Na₂TaNbS₆ (R3, rhombohedral); MACE-MPA-0 (machine-learned potential); atomic volume 22.2 Å³/atom
theta-Al₂Cu (I4/mcm, tetragonal); DFT (LDA); N(E) within ~0.4 eV of E_F 0.336 states/eV per atom
PbF₂ (P4₁2₁2, tetragonal), (001) surface, thickness t = 8.0 Å; optB86b-vdW; ionization potential (IP) 6.65 eV
SrCdAs₂O₇ (P1̄, triclinic); DFT (PBE) (remark: doubtful: it includes the strain energy of another functional's geometry); enthalpy of formation -1.61 eV/atom